[r2SCAN meta-GGA] PtCu8 in I4/mmm, #139, (001) surface, d_slab = 3.6 Å: work function = 4.84 eV
[r2SCAN meta-GGA] Mn2Co3Ge in P-3m1, (10-10) surface, 10.4 Å film: work function = 4.36 eV